First-principles data

Task: estimate the r2SCAN meta-GGA result for BaPd$_5$Ge$_3$ [Cmcm].
Answer: phonon-limited resistivity at 300 K along the best direction in r2SCAN 34.71 μΩ cm

Task: estimate the Boltzmann transport at a constant relaxation time (r2SCAN's bands fitted to HSE06's, with spin-orbit coupling) result for GeSi$_7$ [P$\bar{4}$3m] (temperature: 600, bands: hse06, doping: 19).
Answer: Seebeck coefficient with 10¹⁹ electrons per cm³ at 600 K from the bands alone -337 μV/K, conductivity mass with 10¹⁹ electrons per cm³ at 600 K 0.49 mₑ, complexity factor with 10¹⁹ electrons per cm³ at 600 K 1.6, peak power factor with electrons at 600 K for 10 fs 28.5 μW/(cm K²), peak power factor with electrons at 600 K for 10 fs along the best axis 28.5 μW/(cm K²) and ratio of the best axis's peak power factor with electrons at 600 K to the worst axis's at that doping 1.0

Q: What does r2SCAN meta-GGA give for alpha-V$_4$As$_3$?
A: The density is 6.62 g/cm³, the energy above competing phases is 23 meV/atom, the cohesive energy is 4.51 eV/atom and the states at Fermi level is 0.51 per eV per atom.

Task: estimate the r2SCAN meta-GGA result for orthorhombic LaTiO$_3$(010) surface [Pnma].
Answer: surface energy 1.38 J/m²

Q: What does r2SCAN meta-GGA give for GaTi3N4 [Pm-3m]?
A: The phonon-limited resistivity at 300 K along the best direction in r2SCAN, with any correction for spin-orbit coupling is 29.43 μΩ cm.

Task: estimate the Boltzmann equation in r2SCAN+U, with Sc's mass set to 88.9 result for YScV$_2$O$_8$ [I$\bar{4}$m2] (temperature: 300, mass of: Sc, mass: 88.9).
Answer: share of the lattice thermal conductivity that is tunnelling between modes at 300 K by the Boltzmann equation in r2SCAN+U, with one element's mass changed 24.00 %, share of the heat-carrying phonons' scattering that is by four-phonon collisions at 300 K by the Boltzmann equation in r2SCAN+U, with one element's mass changed 16.0 %, free path beyond which half of the heat is carried at 300 K by the Boltzmann equation in r2SCAN+U, with one element's mass changed 4.4 nm, lattice thermal conductivity along a at 300 K by the Boltzmann equation in r2SCAN+U, with one element's mass changed 2.41 W/(m K), lattice thermal conductivity along b at 300 K by the Boltzmann equation in r2SCAN+U, with one element's mass changed 2.41 W/(m K) and lattice thermal conductivity along c at 300 K by the Boltzmann equation in r2SCAN+U, with one element's mass changed 2.70 W/(m K)

Q: What does HSE06 hybrid DFT give for CuGa$_2$AsTe$_2$ [I$\bar{4}$m2]?
A: The calculated band gap is 0.94 eV.

Q: What does r2SCAN's bands fitted to HSE06's (without spin-orbit coupling) give for PtSnSe [P2$_1$3] (temperature: 600, bands: hse06, carriers: holes, doping: 19)?
A: The band gap of the bands used, in HSE06 is 0.77 eV.